Relaxed structures from a DFT study of these cases:
- the reaction Al(THF)* + THF(g) → Al(THF)2* at the added Al atom (originally bonded to 5 F) on α-AlF3(01-12) with one added AlF3 unit
- the reaction Al(THF)2* + 3 F* → AlF3(THF)2(g) at the added Al atom (originally bonded to 5 F) on α-AlF3(01-12) with one added AlF3 unit
- the reaction Al* + 3 F* → AlF3(g) at the added Al atom (originally bonded to 5 F) on α-AlF3(01-12) with one added AlF3 unit
- the reaction Al* + 3 F* + 2 THF(g) → AlF3(THF)2(g) at the added Al atom (originally bonded to 5 F) on α-AlF3(01-12) with one added AlF3 unit
- the etch reaction AlF3(s) + 2 THF(g) → AlF3(THF)2(g) of bulk AlF3 (R-3c)
- the added Al atom (originally bonded to 5 F) carrying 1 THF on α-AlF3(01-12) with one added AlF3 unit
- the added Al atom (originally bonded to 5 F) carrying 2 THF on α-AlF3(01-12) with one added AlF3 unit

They can include metastable forms and reference structures, such as a clean host or a free molecule. Learned potentials proposed many of the starting structures, and made any amorphous part.

A slab (Al49C8F147H16O2), relaxed in r2SCAN+rVV10 with the first 56 atoms held:
222
Lattice="13.872 0 0 0.5614 13.8607 0 0 0 32.5" pbc="T T F"
F 6.68 0.451 6
F 13.616 0.451 6.001
F 3.353 3.916 6
F 10.285 3.914 6.001
F 6.958 7.379 6.001
F 13.898 7.383 6
F 3.633 10.847 6
F 10.57 10.849 6.001
F 1.965 0.369 7.363
F 8.901 0.369 7.363
F 3.991 1.794 7.396
F 10.927 1.794 7.397
F 5.574 3.834 7.363
F 12.509 3.834 7.362
F 0.663 5.26 7.395
F 7.6 5.259 7.396
F 2.246 7.3 7.363
F 9.181 7.299 7.362
F 4.272 8.725 7.396
F 11.207 8.725 7.395
F 5.854 10.765 7.363
F 12.791 10.765 7.363
F 0.944 12.19 7.396
F 7.88 12.19 7.396
Al 0.153 0.141 7.579
Al 7.089 0.141 7.579
Al 3.762 3.606 7.579
Al 10.697 3.606 7.58
Al 0.434 7.072 7.579
Al 7.37 7.071 7.579
Al 4.042 10.536 7.579
Al 10.978 10.537 7.579
Al 3.605 0.18 7.966
Al 10.541 0.18 7.967
Al 0.277 3.646 7.966
Al 7.214 3.645 7.967
Al 3.886 7.111 7.966
Al 10.822 7.111 7.965
Al 0.559 10.576 7.966
Al 7.494 10.576 7.966
F 6.93 1.913 8.076
F 13.866 1.913 8.076
F 2.002 3.298 8.083
F 8.938 3.297 8.086
F 3.603 5.378 8.076
F 10.539 5.378 8.075
F 5.611 6.763 8.085
F 12.546 6.763 8.082
F 7.211 8.843 8.075
F 14.147 8.843 8.077
F 2.283 10.227 8.084
F 9.219 10.228 8.083
F 3.883 12.308 8.076
F 10.819 12.308 8.077
F 5.891 13.693 8.084
F 12.827 13.693 8.084
F 11.079 3.341 9.419
F 0.808 6.806 9.42
F 7.752 6.808 9.424
F 4.423 10.254 9.413
F 11.354 10.272 9.424
F 1.077 13.748 9.446
F 8.043 13.728 9.418
F 4.119 3.36 9.469
F 3.283 0.616 9.601
F 10.238 0.607 9.619
F 6.911 4.071 9.616
F 13.854 4.063 9.617
F 3.57 7.517 9.619
F 10.504 7.542 9.613
F 7.179 11.002 9.615
F 14.109 10.995 9.614
F 5.471 0.593 10.839
F 4.563 12.394 10.825
F 12.397 0.599 10.925
F 0.668 2.011 10.929
F 7.627 2.012 10.876
F 9.073 4.074 10.866
F 4.274 5.473 10.949
F 11.209 5.493 10.879
F 5.736 7.528 10.868
F 12.665 7.542 10.877
F 0.939 8.943 10.874
F 7.88 8.953 10.887
F 2.406 10.985 10.871
F 9.342 10.999 10.882
F 11.491 12.417 10.886
F 2.138 4.06 10.95
Al 7.215 0.282 11.129
Al 10.817 3.749 11.13
Al 0.547 7.208 11.134
Al 7.482 7.207 11.138
Al 4.158 10.666 11.121
Al 11.096 10.679 11.135
Al 0.282 0.269 11.192
Al 3.891 3.729 11.244
Al 3.754 0.263 11.3
Al 10.954 7.22 11.347
Al 0.693 10.668 11.346
Al 7.627 10.681 11.348
Al 10.681 0.289 11.354
Al 7.361 3.744 11.353
Al 0.416 3.75 11.351
Al 4.02 7.204 11.354
F 3.507 2 11.628
F 10.425 2.052 11.618
F 5.63 3.39 11.611
F 12.526 3.429 11.598
F 7.109 5.51 11.619
F 14.019 5.521 11.598
F 2.26 6.897 11.618
F 9.202 6.897 11.615
F 3.771 8.977 11.599
F 10.702 8.984 11.618
F 12.807 10.35 11.616
F 5.875 10.357 11.615
F 7.383 12.445 11.614
F 14.316 12.418 11.618
F 2.574 13.778 11.592
F 9.488 13.818 11.618
F 6.9 0.748 12.878
F 13.877 0.673 12.936
F 10.519 4.222 12.87
F 7.175 7.687 12.875
F 14.094 7.669 12.877
F 3.849 11.141 12.862
F 10.783 11.155 12.876
F 3.654 4.117 12.988
F 4.792 13.756 12.986
F 11.032 0.015 13.085
F 0.743 3.542 13.069
F 7.802 3.469 13.06
F 4.428 6.996 13.065
F 11.334 6.957 13.075
F 1.079 10.353 13.065
F 8.008 10.422 13.078
F 2.189 0.657 14.21
F 4.308 2.054 14.295
F 5.798 4.153 14.326
F 1.245 12.484 14.323
F 11.203 2.158 14.432
F 7.905 5.637 14.414
F 2.377 7.627 14.388
F 9.323 7.611 14.434
F 4.553 9.089 14.421
F 11.47 9.093 14.425
F 12.938 11.038 14.426
F 5.995 11.057 14.448
F 8.129 12.561 14.42
Al 7.298 0.44 14.526
F 9.051 0.636 14.505
Al 10.904 3.902 14.517
F 12.641 4.15 14.491
F 0.919 5.64 14.521
Al 0.646 7.375 14.522
Al 7.577 7.361 14.521
Al 4.253 10.812 14.507
Al 11.194 10.828 14.516
Al 0.457 0.37 14.641
Al 3.896 0.391 14.713
Al 4.067 3.828 14.778
Al 10.847 0.404 14.905
Al 0.559 3.86 14.89
Al 7.473 3.892 14.898
Al 4.143 7.325 14.893
Al 11.081 7.346 14.91
Al 0.839 10.806 14.886
Al 7.763 10.807 14.911
F 0.196 2.088 15.03
F 2.296 3.505 15.02
F 3.794 5.592 15.044
F 5.658 0.102 15.137
F 12.617 0.057 15.075
F 7.168 2.075 15.139
F 9.292 3.556 15.096
F 10.756 5.552 15.13
F 5.961 7.037 15.112
F 12.881 7.056 15.102
F 7.449 9.013 15.136
F 2.64 10.493 15.114
F 9.565 10.509 15.097
F 4.117 12.484 15.088
F 0.512 9.014 15.159
F 11.072 12.461 15.16
F 1.047 0.154 16.354
F 3.446 0.739 16.403
F 4.414 3.476 16.394
F 10.624 0.808 16.524
F 0.295 4.146 16.538
F 7.286 4.299 16.506
F 3.846 7.762 16.482
F 10.811 7.753 16.507
F 0.555 11.246 16.483
F 7.505 11.229 16.506
H 13.148 1.557 17.366
Al 2.171 0.513 17.69
H 4.907 2.058 17.923
H 1.798 3.653 18.023
H 12.64 13.08 17.972
H 3.985 4.592 18.322
C 13.331 1.572 18.441
F 3.358 13.024 18.408
O 2.921 1.969 18.538
H 0.995 12.424 18.484
O 0.582 0.651 18.736
H 13.643 2.566 18.747
H 11.223 1.329 18.796
C 4.376 1.929 18.861
C 2.366 3.297 18.882
C 12.949 13.351 18.983
C 0.572 13.184 19.135
C 12.172 0.985 19.203
C 3.578 4.136 19.223
H 4.558 0.951 19.305
H 1.714 3.139 19.744
H 12.406 12.728 19.692
C 4.562 3.108 19.784
H 5.591 3.464 19.751
H 3.326 4.915 19.942
H 0.896 13.031 20.164
H 12.235 1.244 20.263
H 4.31 2.842 20.814

A slab (Al49C8F147H16O2), relaxed in r2SCAN+rVV10 with the first 56 atoms held:
222
Lattice="13.872 0 0 0.5614 13.8607 0 0 0 32.5" pbc="T T F"
F 6.68 0.451 6
F 13.616 0.451 6.001
F 3.353 3.916 6
F 10.285 3.914 6.001
F 6.958 7.379 6.001
F 13.898 7.383 6
F 3.633 10.847 6
F 10.57 10.849 6.001
F 1.965 0.369 7.363
F 8.901 0.369 7.363
F 3.991 1.794 7.396
F 10.927 1.794 7.397
F 5.574 3.834 7.363
F 12.509 3.834 7.362
F 0.663 5.26 7.395
F 7.6 5.259 7.396
F 2.246 7.3 7.363
F 9.181 7.299 7.362
F 4.272 8.725 7.396
F 11.207 8.725 7.395
F 5.854 10.765 7.363
F 12.791 10.765 7.363
F 0.944 12.19 7.396
F 7.88 12.19 7.396
Al 0.153 0.141 7.579
Al 7.089 0.141 7.579
Al 3.762 3.606 7.579
Al 10.697 3.606 7.58
Al 0.434 7.072 7.579
Al 7.37 7.071 7.579
Al 4.042 10.536 7.579
Al 10.978 10.537 7.579
Al 3.605 0.18 7.966
Al 10.541 0.18 7.967
Al 0.277 3.646 7.966
Al 7.214 3.645 7.967
Al 3.886 7.111 7.966
Al 10.822 7.111 7.965
Al 0.559 10.576 7.966
Al 7.494 10.576 7.966
F 6.93 1.913 8.076
F 13.866 1.913 8.076
F 2.002 3.298 8.083
F 8.938 3.297 8.086
F 3.603 5.378 8.076
F 10.539 5.378 8.075
F 5.611 6.763 8.085
F 12.546 6.763 8.082
F 7.211 8.843 8.075
F 14.147 8.843 8.077
F 2.283 10.227 8.084
F 9.219 10.228 8.083
F 3.883 12.308 8.076
F 10.819 12.308 8.077
F 5.891 13.693 8.084
F 12.827 13.693 8.084
F 11.078 3.341 9.42
F 0.808 6.809 9.42
F 7.751 6.808 9.423
F 4.422 10.253 9.413
F 11.355 10.271 9.422
F 8.045 13.727 9.415
F 4.119 3.36 9.466
F 1.074 13.753 9.454
F 3.274 0.619 9.597
F 10.239 0.609 9.618
F 6.913 4.072 9.616
F 13.855 4.061 9.618
F 3.57 7.517 9.618
F 10.504 7.541 9.613
F 7.178 11.001 9.615
F 14.112 10.994 9.616
F 5.468 0.589 10.824
F 4.558 12.393 10.819
F 12.398 0.604 10.929
F 0.668 2.012 10.945
F 7.627 2.012 10.873
F 2.138 4.061 10.95
F 9.073 4.074 10.87
F 4.275 5.474 10.945
F 11.209 5.492 10.88
F 5.736 7.527 10.868
F 12.665 7.544 10.876
F 0.941 8.947 10.882
F 7.88 8.951 10.889
F 2.405 10.987 10.875
F 9.342 10.997 10.879
F 11.491 12.417 10.883
Al 7.213 0.281 11.123
Al 10.817 3.748 11.133
Al 0.547 7.211 11.136
Al 7.482 7.205 11.138
Al 4.157 10.666 11.122
Al 11.096 10.678 11.133
Al 0.28 0.272 11.209
Al 3.892 3.729 11.24
Al 3.75 0.263 11.291
Al 10.954 7.219 11.347
Al 7.627 10.68 11.348
Al 10.682 0.289 11.352
Al 7.362 3.743 11.354
Al 0.415 3.754 11.353
Al 4.02 7.204 11.355
Al 0.693 10.673 11.353
F 3.508 2 11.622
F 10.424 2.051 11.62
F 5.63 3.389 11.609
F 12.525 3.431 11.599
F 7.109 5.508 11.621
F 14.018 5.524 11.596
F 2.26 6.897 11.619
F 9.202 6.896 11.615
F 3.771 8.976 11.598
F 10.702 8.982 11.616
F 5.875 10.358 11.614
F 12.807 10.35 11.617
F 7.384 12.445 11.611
F 14.313 12.421 11.625
F 2.573 13.78 11.597
F 9.488 13.818 11.614
F 6.878 0.747 12.864
F 10.523 4.22 12.875
F 7.174 7.682 12.875
F 14.095 7.675 12.878
F 3.851 11.137 12.863
F 10.782 11.15 12.871
F 13.875 0.665 12.963
F 3.657 4.121 12.982
F 4.786 13.749 12.972
F 11.058 0.013 13.076
F 7.803 3.465 13.061
F 0.736 3.55 13.071
F 4.427 6.995 13.065
F 11.336 6.952 13.074
F 1.078 10.377 13.077
F 8.006 10.423 13.079
F 2.182 0.661 14.227
F 4.313 2.052 14.27
F 5.802 4.146 14.325
F 9.046 0.645 14.399
F 11.204 2.161 14.448
F 7.904 5.633 14.427
F 2.379 7.629 14.395
F 9.323 7.609 14.427
F 4.55 9.087 14.428
F 11.473 9.089 14.413
F 12.935 11.039 14.44
F 1.234 12.506 14.387
F 8.135 12.558 14.428
Al 7.301 0.438 14.506
Al 10.905 3.904 14.524
F 12.641 4.162 14.515
F 0.923 5.647 14.506
Al 0.646 7.381 14.524
Al 7.577 7.358 14.522
Al 4.251 10.81 14.511
Al 11.191 10.822 14.511
F 5.995 11.053 14.453
Al 0.448 0.394 14.689
Al 3.899 0.388 14.687
Al 4.069 3.822 14.768
Al 10.822 0.401 14.886
Al 0.565 3.874 14.892
Al 7.474 3.885 14.901
Al 4.144 7.321 14.897
Al 11.081 7.347 14.907
Al 0.835 10.813 14.91
Al 7.764 10.804 14.915
F 0.178 2.115 15.04
F 2.3 3.498 15.005
F 3.798 5.585 15.042
F 5.661 0.097 15.114
F 12.598 0.087 15.124
F 7.177 2.064 15.142
F 9.291 3.558 15.103
F 10.749 5.555 15.133
F 5.961 7.034 15.112
F 12.882 7.055 15.103
F 7.449 9.009 15.136
F 2.637 10.497 15.121
F 9.565 10.498 15.096
F 4.116 12.486 15.077
F 11.056 12.46 15.13
F 0.511 9.017 15.162
F 1.062 0.258 16.417
F 3.486 0.741 16.377
F 4.41 3.452 16.382
F 10.466 0.772 16.484
F 0.345 4.183 16.544
F 7.273 4.28 16.512
F 3.851 7.751 16.487
F 10.809 7.761 16.501
F 0.545 11.234 16.509
F 7.504 11.223 16.51
H 12.375 1.321 17.453
Al 2.286 0.532 17.712
H 5.168 1.864 17.761
H 2.474 3.741 18.024
H 0.369 2.71 18.089
H 0.597 12.846 18.2
F 3.358 12.952 18.331
C 12.476 1.5 18.521
H 4.695 4.407 18.452
O 3.249 1.878 18.577
C 4.714 1.674 18.731
C 13.848 2.024 18.838
H 11.69 2.192 18.82
O 0.824 0.815 18.863
C 2.92 3.287 18.907
H 12.238 13.366 18.893
H 4.84 0.64 19.046
C 14.39 13.475 19.087
C 12.435 0.18 19.287
C 4.241 3.916 19.31
C 5.095 2.722 19.742
H 6.161 2.943 19.69
H 2.208 3.24 19.729
H 13.909 2.47 19.833
H 0.936 12.958 19.947
H 4.099 4.642 20.109
H 12.234 0.354 20.346
H 4.847 2.394 20.754

A slab (Al49C8F147H16O2), relaxed in r2SCAN+rVV10 with the first 56 atoms held:
222
Lattice="13.872 0 0 0.5614 13.8607 0 0 0 32.5" pbc="T T F"
F 6.68 0.451 6
F 13.616 0.451 6.001
F 3.353 3.916 6
F 10.285 3.914 6.001
F 6.958 7.379 6.001
F 13.898 7.383 6
F 3.633 10.847 6
F 10.57 10.849 6.001
F 1.965 0.369 7.363
F 8.901 0.369 7.363
F 3.991 1.794 7.396
F 10.927 1.794 7.397
F 5.574 3.834 7.363
F 12.509 3.834 7.362
F 0.663 5.26 7.395
F 7.6 5.259 7.396
F 2.246 7.3 7.363
F 9.181 7.299 7.362
F 4.272 8.725 7.396
F 11.207 8.725 7.395
F 5.854 10.765 7.363
F 12.791 10.765 7.363
F 0.944 12.19 7.396
F 7.88 12.19 7.396
Al 0.153 0.141 7.579
Al 7.089 0.141 7.579
Al 3.762 3.606 7.579
Al 10.697 3.606 7.58
Al 0.434 7.072 7.579
Al 7.37 7.071 7.579
Al 4.042 10.536 7.579
Al 10.978 10.537 7.579
Al 3.605 0.18 7.966
Al 10.541 0.18 7.967
Al 0.277 3.646 7.966
Al 7.214 3.645 7.967
Al 3.886 7.111 7.966
Al 10.822 7.111 7.965
Al 0.559 10.576 7.966
Al 7.494 10.576 7.966
F 6.93 1.913 8.076
F 13.866 1.913 8.076
F 2.002 3.298 8.083
F 8.938 3.297 8.086
F 3.603 5.378 8.076
F 10.539 5.378 8.075
F 5.611 6.763 8.085
F 12.546 6.763 8.082
F 7.211 8.843 8.075
F 14.147 8.843 8.077
F 2.283 10.227 8.084
F 9.219 10.228 8.083
F 3.883 12.308 8.076
F 10.819 12.308 8.077
F 5.891 13.693 8.084
F 12.827 13.693 8.084
F 11.079 3.341 9.419
F 0.808 6.806 9.42
F 7.751 6.809 9.423
F 4.423 10.254 9.413
F 11.353 10.273 9.424
F 1.077 13.748 9.447
F 8.043 13.728 9.418
F 4.118 3.36 9.468
F 3.282 0.616 9.6
F 10.238 0.607 9.619
F 6.911 4.071 9.616
F 13.855 4.062 9.617
F 3.57 7.517 9.618
F 10.504 7.543 9.613
F 7.179 11.002 9.615
F 14.11 10.994 9.614
F 5.47 0.592 10.838
F 4.563 12.394 10.825
F 12.397 0.599 10.927
F 0.668 2.011 10.931
F 7.626 2.012 10.876
F 2.137 4.059 10.95
F 9.072 4.074 10.866
F 4.274 5.473 10.947
F 11.209 5.494 10.879
F 5.736 7.528 10.867
F 12.665 7.543 10.876
F 0.94 8.943 10.876
F 7.88 8.953 10.887
F 2.406 10.985 10.871
F 9.342 11 10.882
F 11.491 12.417 10.887
Al 7.215 0.282 11.129
Al 10.817 3.75 11.132
Al 0.547 7.208 11.135
Al 7.482 7.207 11.138
Al 4.158 10.666 11.122
Al 11.095 10.679 11.137
Al 0.282 0.269 11.193
Al 3.891 3.729 11.243
Al 3.754 0.263 11.299
Al 10.954 7.22 11.348
Al 0.693 10.668 11.348
Al 7.627 10.681 11.349
Al 10.681 0.289 11.355
Al 7.361 3.745 11.354
Al 0.415 3.75 11.351
Al 4.02 7.204 11.354
F 3.507 2 11.627
F 10.424 2.052 11.617
F 5.629 3.39 11.61
F 12.525 3.429 11.597
F 7.108 5.51 11.619
F 14.019 5.521 11.597
F 2.26 6.896 11.618
F 9.202 6.898 11.615
F 3.771 8.977 11.599
F 10.701 8.984 11.618
F 12.807 10.35 11.617
F 5.875 10.357 11.615
F 7.383 12.445 11.614
F 14.316 12.418 11.618
F 2.575 13.778 11.592
F 9.487 13.818 11.617
F 6.898 0.748 12.877
F 13.879 0.669 12.938
F 10.519 4.224 12.87
F 7.174 7.687 12.874
F 14.094 7.667 12.878
F 3.849 11.141 12.862
F 10.783 11.155 12.877
F 3.654 4.118 12.986
F 4.791 13.754 12.985
F 11.033 0.014 13.085
F 0.74 3.543 13.069
F 7.801 3.468 13.059
F 4.429 6.995 13.064
F 11.334 6.958 13.075
F 1.078 10.356 13.067
F 8.009 10.423 13.079
F 2.189 0.655 14.219
F 4.308 2.053 14.29
F 5.797 4.152 14.324
F 1.247 12.486 14.338
F 11.204 2.16 14.422
F 7.904 5.638 14.413
F 2.377 7.625 14.387
F 9.322 7.612 14.432
F 4.553 9.088 14.421
F 11.468 9.095 14.425
F 12.937 11.039 14.431
F 5.995 11.057 14.443
F 8.129 12.562 14.422
Al 7.299 0.442 14.526
F 9.05 0.638 14.499
Al 10.904 3.902 14.519
F 12.64 4.153 14.494
F 0.919 5.639 14.526
Al 0.645 7.373 14.524
Al 7.576 7.362 14.521
Al 4.253 10.812 14.507
Al 11.192 10.831 14.519
Al 0.456 0.37 14.645
Al 3.899 0.39 14.709
Al 4.066 3.827 14.776
Al 10.845 0.41 14.907
Al 0.557 3.859 14.893
Al 7.472 3.893 14.898
Al 4.143 7.324 14.894
Al 11.08 7.347 14.91
Al 0.839 10.802 14.892
Al 7.762 10.808 14.912
F 0.191 2.087 15.028
F 2.295 3.5 15.016
F 3.794 5.591 15.044
F 5.659 0.101 15.136
F 12.616 0.057 15.076
F 7.166 2.076 15.14
F 9.29 3.557 15.096
F 10.753 5.554 15.129
F 5.961 7.037 15.113
F 12.88 7.056 15.102
F 7.449 9.014 15.136
F 2.641 10.491 15.114
F 9.563 10.512 15.1
F 4.118 12.485 15.09
F 0.512 9.011 15.159
F 11.07 12.465 15.162
F 1.043 0.175 16.373
F 3.454 0.744 16.401
F 4.411 3.471 16.39
F 10.618 0.826 16.519
F 0.298 4.134 16.541
F 7.281 4.302 16.505
F 3.845 7.761 16.481
F 10.809 7.756 16.506
F 0.555 11.233 16.489
F 7.493 11.231 16.505
H 13.113 1.353 17.296
H 13.109 12.887 17.613
Al 2.182 0.539 17.681
H 4.949 2.082 17.926
H 1.837 3.615 17.992
C 13.107 0.991 18.317
H 3.993 4.608 18.317
F 3.312 13.021 18.395
C 13.073 13.468 18.532
O 2.973 1.952 18.566
O 0.635 0.86 18.766
H 12.035 13.55 18.845
C 4.427 1.948 18.869
C 2.393 3.286 18.869
H 12.662 1.75 18.963
C 3.59 4.144 19.215
H 0.661 11.982 19.162
H 4.638 0.979 19.319
C 13.985 12.816 19.601
H 1.716 3.135 19.711
H 5.617 3.513 19.747
C 4.595 3.138 19.783
H 3.322 4.919 19.932
C 0.519 0.058 19.993
H 2.078 13.583 20.261
H 13.432 12.453 20.465
H 0.115 0.726 20.757
H 4.348 2.875 20.815

A slab (Al49C8F147H16O2), relaxed in r2SCAN+rVV10 with the first 56 atoms held:
222
Lattice="13.872 0 0 0.5614 13.8607 0 0 0 32.5" pbc="T T F"
F 6.68 0.451 6
F 13.616 0.451 6.001
F 3.353 3.916 6
F 10.285 3.914 6.001
F 6.958 7.379 6.001
F 13.898 7.383 6
F 3.633 10.847 6
F 10.57 10.849 6.001
F 1.965 0.369 7.363
F 8.901 0.369 7.363
F 3.991 1.794 7.396
F 10.927 1.794 7.397
F 5.574 3.834 7.363
F 12.509 3.834 7.362
F 0.663 5.26 7.395
F 7.6 5.259 7.396
F 2.246 7.3 7.363
F 9.181 7.299 7.362
F 4.272 8.725 7.396
F 11.207 8.725 7.395
F 5.854 10.765 7.363
F 12.791 10.765 7.363
F 0.944 12.19 7.396
F 7.88 12.19 7.396
Al 0.153 0.141 7.579
Al 7.089 0.141 7.579
Al 3.762 3.606 7.579
Al 10.697 3.606 7.58
Al 0.434 7.072 7.579
Al 7.37 7.071 7.579
Al 4.042 10.536 7.579
Al 10.978 10.537 7.579
Al 3.605 0.18 7.966
Al 10.541 0.18 7.967
Al 0.277 3.646 7.966
Al 7.214 3.645 7.967
Al 3.886 7.111 7.966
Al 10.822 7.111 7.965
Al 0.559 10.576 7.966
Al 7.494 10.576 7.966
F 6.93 1.913 8.076
F 13.866 1.913 8.076
F 2.002 3.298 8.083
F 8.938 3.297 8.086
F 3.603 5.378 8.076
F 10.539 5.378 8.075
F 5.611 6.763 8.085
F 12.546 6.763 8.082
F 7.211 8.843 8.075
F 14.147 8.843 8.077
F 2.283 10.227 8.084
F 9.219 10.228 8.083
F 3.883 12.308 8.076
F 10.819 12.308 8.077
F 5.891 13.693 8.084
F 12.827 13.693 8.084
F 11.081 3.339 9.418
F 0.81 6.809 9.426
F 7.752 6.808 9.42
F 4.42 10.258 9.417
F 11.357 10.271 9.425
F 1.09 13.731 9.421
F 8.031 13.728 9.421
F 4.118 3.36 9.464
F 3.281 0.609 9.605
F 10.23 0.603 9.616
F 6.905 4.072 9.612
F 13.858 4.074 9.617
F 3.574 7.517 9.621
F 10.511 7.539 9.615
F 7.181 10.999 9.615
F 14.115 10.999 9.616
F 4.55 12.398 10.843
F 5.459 0.584 10.871
F 12.392 0.598 10.883
F 0.667 2.014 10.878
F 7.618 2.008 10.869
F 9.073 4.069 10.856
F 4.278 5.475 10.944
F 11.213 5.488 10.88
F 5.737 7.527 10.874
F 12.673 7.537 10.883
F 0.945 8.95 10.887
F 7.885 8.95 10.882
F 2.407 10.992 10.881
F 9.347 10.996 10.882
F 11.496 12.412 10.887
F 2.138 4.063 10.952
Al 0.273 0.278 11.135
Al 7.213 0.276 11.137
Al 10.817 3.745 11.133
Al 0.553 7.208 11.144
Al 7.487 7.206 11.135
Al 4.161 10.665 11.129
Al 11.098 10.674 11.14
Al 3.891 3.733 11.234
Al 3.74 0.267 11.316
Al 7.361 3.742 11.342
Al 10.679 0.283 11.353
Al 0.417 3.747 11.358
Al 4.025 7.204 11.362
Al 10.96 7.213 11.351
Al 0.694 10.677 11.352
Al 7.633 10.677 11.351
F 3.496 2.009 11.623
F 10.428 2.045 11.614
F 5.626 3.392 11.608
F 12.53 3.421 11.593
F 7.109 5.509 11.608
F 14.029 5.514 11.616
F 2.267 6.896 11.623
F 9.207 6.893 11.613
F 3.774 8.975 11.608
F 10.71 8.978 11.618
F 5.878 10.354 11.614
F 12.813 10.354 11.619
F 7.384 12.437 11.615
F 14.315 12.439 11.615
F 2.548 13.803 11.599
F 9.491 13.809 11.612
F 6.914 0.726 12.876
F 13.847 0.738 12.876
F 10.517 4.212 12.87
F 7.177 7.689 12.866
F 14.118 7.685 12.882
F 3.856 11.135 12.872
F 10.791 11.14 12.883
F 7.804 3.467 13.039
F 3.651 4.137 12.979
F 4.679 13.76 13.02
F 11.066 0.01 13.074
F 0.751 3.457 13.071
F 11.351 6.946 13.074
F 4.419 6.98 13.082
F 1.078 10.412 13.079
F 8.024 10.422 13.078
F 4.264 2.046 14.257
F 5.786 4.115 14.334
F 9.058 0.637 14.434
F 11.201 2.143 14.418
F 12.655 4.099 14.433
F 0.924 5.618 14.398
F 7.909 5.622 14.355
F 9.339 7.587 14.42
F 4.558 9.076 14.448
F 11.48 9.083 14.422
F 6.008 11.046 14.421
F 1.211 12.54 14.424
Al 0.363 0.419 14.526
Al 7.312 0.434 14.539
F 2.12 0.606 14.453
Al 10.919 3.886 14.519
Al 0.655 7.347 14.528
Al 7.597 7.346 14.505
F 2.396 7.584 14.464
Al 4.268 10.805 14.514
Al 11.194 10.817 14.53
F 12.941 11.035 14.459
F 8.167 12.546 14.47
Al 4.055 3.801 14.741
Al 3.906 0.378 14.785
Al 10.815 0.404 14.916
Al 0.564 3.862 14.912
Al 7.489 3.881 14.869
Al 4.169 7.302 14.924
Al 11.098 7.333 14.915
Al 0.837 10.793 14.919
Al 7.77 10.795 14.919
F 5.672 0.053 15.04
F 2.308 3.519 15.023
F 12.611 0.079 15.098
F 0.231 2.048 15.148
F 7.19 2.088 15.083
F 9.298 3.56 15.09
F 3.849 5.55 15.106
F 10.789 5.536 15.131
F 5.987 7.012 15.108
F 12.897 7.038 15.112
F 0.523 9 15.14
F 7.461 8.995 15.118
F 2.642 10.494 15.097
F 9.569 10.492 15.117
F 4.14 12.457 15.147
F 11.066 12.461 15.137
F 3.653 0.807 16.436
F 4.436 3.357 16.393
F 10.542 0.808 16.508
F 0.254 4.309 16.486
F 7.275 4.362 16.457
F 3.925 7.738 16.521
F 10.797 7.756 16.499
F 0.596 11.212 16.516
F 7.45 11.169 16.517
F 5.924 1.509 17.368
Al 4.348 2.036 17.761
H 5.626 5.694 17.785
H 5.843 13.028 17.8
F 2.748 2.47 18.114
H 6.988 3.191 18.445
H 3.506 4.642 18.408
H 3.269 12.138 18.366
C 5.425 5.64 18.856
C 5.729 13.24 18.863
O 4.245 0.517 19.003
H 2.179 0.565 19.038
O 5.005 3.346 19.004
C 4.326 4.641 19.119
H 7.571 5.361 19.222
H 5.171 6.637 19.215
H 5.368 11.136 19.205
C 6.435 3.522 19.317
H 6.691 13.547 19.264
C 3.575 12.406 19.381
C 2.974 0.047 19.564
C 6.608 5.009 19.591
C 5.055 12.102 19.6
H 3.929 4.713 20.135
H 2.916 11.891 20.079
H 6.654 2.885 20.174
H 2.961 0.331 20.619
H 6.546 5.221 20.661
H 5.294 12.133 20.666
